4H-silicon carbide, native carbon interstitial paired with a silicon-on-carbon antisite, 4H polytype, charge +1, spin 1/2, on the quasi-cubic site of C, about Cs symmetry, nucleus: C with 1 C at 1.43 Å and 3 Si at 1.81 to 1.85 Å, 1.43 Å from the atom with the most spin
functional: HSE06
remark: this charge is never the stable one
isotropic ¹³C hyperfine coupling a: -14.3 MHz
axial ¹³C hyperfine coupling b (A∥ = a + 2b): 7.08 MHz
net spin on the atom (in its Voronoi cell): 0.061 electrons
net s spin on the atom (in its PAW sphere): -0.001 electrons
net p spin on the atom (in its PAW sphere): 0.025 electrons

Si on Hf's site near the interface of monoclinic HfO2(001) on amorphous SiO2, 5.8 Å into the monoclinic HfO2 from interface 1, at a site bonded to 7 O
functional: HSE06
remark: one site in one model; its depth differs with its charge; this method missed its lab check
effective correlation energy U (charge 0): 4.12 eV

reaction Ni(iPr-dad)2* → Ni(CH3CH(CH3)NCHCHNC(CH3)CH3)(iPr-dad)* + H* on Ni/Si-terminated NiSi(111) precovered with 3.9 I per nm², 1.54 nm² cell, iPr-dad: 1,4-diisopropyl-1,4-diazabutadiene
functional: RPBE//rev-vdW-DF2
remark: it binds differently on the clean surface
energy of the transition state less that on the clean surface, both relative to the gas: 1.60 eV

FeBr(H$_2$O)$_5$⁺ (aq), octahedral, quintet
functional: ωB97M-V/SMD//B3LYP-D4 with no outer waters
HOMO energy: -8.798 eV
LUMO energy (may be a diffuse state): 0.405 eV
continuum solvation energy: -352.6 kJ/mol
dipole moment (about the center of mass): 10.98 D

RhF$_6$* dissociation to RhF$_5$* and F* on the Al/Rh-terminated RhAl(110) surface at a preadsorbed C$_2$H$_5$ coverage of 4.0 nm⁻², 1.01 nm² cell
functional: rev-vdW-DF2
remark: this method missed its lab check on clean surfaces' barriers; the layer rearranges into a higher form than its reference, and a lower one may exist; any barrier to entering the layer is left out
energy of the transition state relative to the gas-phase reactant: -6.78 eV

GaN (gallium(III) nitride), vacant gallium site paired with substitutional sulfur on the nitrogen site, net spin 2 μB at charge 0 and 1 μB at charge -1
functional: DD-r2SCAN + one-dimensional multiphonon theory with HSE06 coupling
remark: from an extrapolated curve; other routes probably dominate; such values missed their lab check badly, and real capture can be far faster
direct multiphonon capture cross-section at 300 K (hole capture at charge -1): 5.7e-20 cm²

reaction [Mg(C$_6$H$_5$O$_2$)(H$_2$O)$_4$]⁺(aq) ⇌ [Mg(C$_6$H$_4$O$_2$)(H$_2$O)$_4$](aq) + H⁺(aq), ligand, in any protonation state: catecholate
functional: r2SCAN-D4/SMD//B3LYP-D4 with 12 explicit outer waters
remark: the same calculation in ωB97M-V/SMD missed its lab check; the method's mean absolute error on like measurements is 2.6 log units
pKa at 25 °C: 4.9

initially bare Al(100), after adsorbing 9.4 N per nm², reaction NH3(g) → N(surface) + 3/2 H2(g), 1.27 nm² cell
functional: r2SCAN+rVV10
remark: this method missed its lab check; a rebuilt layer, which a real surface needn't reach
mean reaction energy (from zero up to this coverage): -1.10 eV

reaction AlBrCl$_2$* → AlBrCl* + Cl* on Al-terminated D023-ZrAl$_3$(110)
functional: r2SCAN+rVV10//rev-vdW-DF2
remark: this method puts whole depositions too far uphill
reaction energy (each species adsorbed separately): -0.01 eV

interstitial O in the Si$_2$N$_2$O/Si(001) interface region, 8.2 Å into the Si from interface 1, bonded to 2 Si at charge 0, Fermi level at the VBM of Si, against O2 molecules
functional: HISS
remark: one site in one model; not checked against measurements
formation energy (charge 0): -2.96 eV

amorphous In-Ga-Zn oxide (In:Ga:Zn = 2:1:3), Ga atom (bonded to 4 O; 3.69 Å from the defect) at an O vacancy (charge +2; the missing O was bonded to 2 In and 2 Zn; nearest metals Zn at 2.1 Å, In at 2.3 Å, In at 2.3 Å, Zn at 2.4 Å and Zn at 3.5 Å)
functional: HSE06 on r2SCAN geometries
remark: such values missed their lab check; a learned potential made the glass; the sign means little, as η is near 1
quadrupole coupling C_Q of ⁷¹Ga: 11.9 MHz

reconstructed bare monoclinic HfO$_2$(001) with 5.7 nm⁻² of O sites then each taken by 2 Cl, recoil ejection of HfCl2 from the surface, kick along the outward normal to the group HfCl2 as a whole, which has 1 Hf-O and 2 Hf-Cl bonds to the surface and whose Hf lies 1.98 Å below the highest atom, 1.06 nm² cell at 0 K, one trajectory after a recoil of 3.963 eV, the departing fragment being the kicked atoms with any ligands that hung on them, less any that have broken away
functional: r2SCAN molecular dynamics
remark: may be off, as the trajectory didn't conserve energy well
force pulling the departing fragment back (at 32.04 fs): 3.93 eV/Å
force pulling the departing fragment back (at 77.04 fs): 2.37 eV/Å
force pulling the departing fragment back (at 155.04 fs): 0.77 eV/Å
force pulling the departing fragment back (at 248.04 fs): 0.79 eV/Å
force pulling the departing fragment back (at 353.03 fs): 0.93 eV/Å
force pulling the departing fragment back (at 485.03 fs): -1.10 eV/Å

amorphous InGaZnO4 with 6.9 OH per nm², band of the Zn-O stretch of O bonded to Ga, In and Zn (mixed with the In-O stretch of O bonded to Ga, In and Zn; skeletal bend at Ga bonded to five O; one mode per cell) at the reacting site after the step O-H* + ZnEt2 → O-ZnEt* + C2H6, 1.2 nm² cell
functional: rev-vdW-DF2
remark: not checked against measurements; one small patch, and a learned potential made the glass; the product may have lower forms
infrared intensity (per cell, field normal to the surface): 75 km/mol

TiN(100) (clean surface), C atom (bonded to 2 H, C and Si) of intact adsorbed Si(nPr)(OMe)3, coverage 0.56 per nm²
functional: r2SCAN on r2SCAN+rVV10 geometries
remark: the hole is probably overscreened in this small cell
Bader charge of C (with the core hole, counting its charge): -1.34 e
adsorbate's gain of Bader electrons with the core hole (which overstates the charge transfer): 0.42

gas-phase reaction NiHBr → Ni + HBr
functional: CCSD(T)//PBE0-D3(BJ)
remark: not checked against measurements; the saddle lies below the separated products; the program warned about an electronic state
activation enthalpy at 298 K (one step): 176.7 kJ/mol

cluster of 2 Zn atoms on the bare TiC(100) surface, unreacted with the surface
functional: RPBE
remark: the same calculation in r2SCAN+rVV10 missed its lab check
energy of the heaped or upright form less the flat-lying form: 0.18 eV